Formula & Theory & Calculated Eg [eV] \\
\hline
phenacite-type Ge3N4 & MGGAC & 3.16 \\